First-principles data

crystal; space group; functional; volume [Å³/atom]
palladium trichloride; C2/c; DFT (r2SCAN); 23.1
YMgZn11; C2/m; DFT (r2SCAN); 15.7